Compound, System, Method, Remark, Result
gaseous CH3CF=CH2, name: 2-fluoropropene, ωB97M-V//ωB97X-D3(BJ), -, vertical ionisation energy (VIE) 9.79 eV; adiabatic ionisation potential (AIP) 9.40 eV
the gas-phase dissociative electron attachment e⁻ + GaBr2 → GaBr⁻ + Br, -, CCSD(T)//ωB97X-D3(BJ), not checked against measurements, 0 K thermochemical threshold energy 1.16 eV
AlN(101̄0) (clean surface), "C atom (in C3H7O; bonded to 3 H and C; C-C 1.54 Å) of reacted iPrOH (split into C3H7O (on Al) and H (on N)), areal coverage of 1.08 per square nanometer", HSE06 ΔSCF on r2SCAN+rVV10 geometries, "its lab check passed, but had no case like this; other products may be lower", carbon 1s ionisation energy referred to the adsorbate-free surface's vacuum level after calibration against a single measured line 289.62 eV
"Ru(C₂H₅)Cl(CO)₃ adsorbate on RuAl(100), Al-terminated", -, RPBE//rev-vdW-DF2, "the same calculation in rev-vdW-DF2 missed its lab check; some starts fell apart, so it may be short-lived", "formation energy referenced to solid Ru and gas-phase CH₄, H₂O, HCl and H₂ 6.00 eV"
NH2 adsorbed on Si-terminated tetragonal WSi2(112), -, optB88-vdW//rev-vdW-DF2, the same calculation in rev-vdW-DF2 missed its lab check, formation energy relative to NH₃(g) and H₂(g) -1.11 eV
outward diffusion of O at the Ni/Si-terminated NiSi(111) surface, "axes b < a < c, the most weakly bound atom of an adsorbed layer of 10.4 O atoms/nm² (8 per cell), with the others left on the surface, from its most stable site up to 2.15 Å deep to that on the surface", rev-vdW-DF2, "not checked against measurements; the layer reconstructs the surface, and other reconstructions may be lower; metastable, as a structure with another adatom moved lies lower; the saddle leads to a state with another adatom moved", overall barrier height excluding zero-point energy 0.60 eV; zero-point vibrational energy (ZPVE) correction to the barrier height -0.03 eV; rate prefactor ν at 300 °C 6.5e+12 s⁻¹
bilayer of MoSSe (Se-Mo-S from the bottom) on MoSe2 with its upper layer shifted 1/6 of the cell's long diagonal from AbA AcA stacking, "sites lettered from the bottom, anions in capitals, strained to a common lattice, AbA BaB is at 1/3", r2SCAN+rVV10, not checked against measurements, total energy minus that of the AbA BaB stacking sequence 45.12 meV per unit cell; vdW gap d_vdW (atomic plane to atomic plane) 3.612 Å; change in electrostatic potential from the bottom vacuum to the top vacuum -727.4 mV
dissociative electron attachment to gas-phase C₂H₅ forming CH₂⁻ and CH₃, parent molecule: ethyl radical, r2SCAN-D4//ωB97X-D3(BJ), not checked against measurements, 0 K thermochemical threshold energy 3.50 eV